First-principles data

crystal & system & functional & remark & harmonic wavenumber [cm-1] \\
\hline
In1 P1 & complex of phosphorus on the indium site and a beryllium-on-indium substitution (PIn–BeIn), charge 0, Cs symmetry, local vibrational mode: the 6th highest of 13 found about its light atoms, mostly of atoms other than the defect's Be and P, in a phonon gap & r2SCAN & its lab check passed, but had no case like this; further local modes may be missing & 278 \\